DFT (r2SCAN) run on Hf5Si4 (P63/mcm) finished: reflectance (450 nm) = 48 %, reflectance (550 nm) = 51 %, reflectance (633 nm) = 52 %, reflectance (650 nm) = 53 %
DFT (r2SCAN) run on Sr₂Au₄Ga₃Bi (P4̄m2, No. 115) finished: reflectance (450 nm) = 52 %, reflectance (550 nm) = 61 %, reflectance (633 nm) = 62 %, reflectance (650 nm) = 63 %
DFT (r2SCAN) run on Hf₂AuGa₃ (Cm, No. 8) finished: reflectance (450 nm) = 50 %, reflectance (550 nm) = 50 %, reflectance (633 nm) = 49 %, reflectance (650 nm) = 49 %
DFT (r2SCAN) run on SrAlSi (P6̄m2, No. 187) finished: reflectance (450 nm) = 40 %, reflectance (550 nm) = 38 %, reflectance (633 nm) = 29 %, reflectance (650 nm) = 27 %
DFT (r2SCAN) run on Ba₂AuAl₆Si₄ (R3̄m, No. 166) finished: reflectance (450 nm) = 47 %, reflectance (550 nm) = 43 %, reflectance (633 nm) = 42 %, reflectance (650 nm) = 41 %
DFT (r2SCAN) run on Ca2Rh5InSi2 (P4/mbm) finished: reflectance (450 nm) = 45 %, reflectance (550 nm) = 52 %, reflectance (633 nm) = 57 %, reflectance (650 nm) = 57 %
DFT (r2SCAN) run on La₂MgFe₂ (Cmmm, No. 65) finished: reflectance (450 nm) = 53 %, reflectance (550 nm) = 56 %, reflectance (633 nm) = 57 %, reflectance (650 nm) = 58 %
DFT (r2SCAN) run on RuRh₃Pt₄ (C2/m, No. 12) finished: reflectance (450 nm) = 77 %, reflectance (550 nm) = 81 %, reflectance (633 nm) = 82 %, reflectance (650 nm) = 83 %
DFT (r2SCAN) run on Sc2InC (R-3m) finished: reflectance (450 nm) = 46 %, reflectance (550 nm) = 47 %, reflectance (633 nm) = 48 %, reflectance (650 nm) = 49 %
DFT (r2SCAN) run on Sc2CSe (R-3m) finished: reflectance (450 nm) = 38 %, reflectance (550 nm) = 39 %, reflectance (633 nm) = 40 %, reflectance (650 nm) = 40 %
DFT (r2SCAN) run on Ni5Rh4 (I4/mmm) finished: reflectance (450 nm) = 69 %, reflectance (550 nm) = 72 %, reflectance (633 nm) = 71 %, reflectance (650 nm) = 71 %
DFT (r2SCAN) run on MgAu₂Zn₄ (R3̄m, No. 166) finished: reflectance (450 nm) = 61 %, reflectance (550 nm) = 60 %, reflectance (633 nm) = 80 %, reflectance (650 nm) = 81 %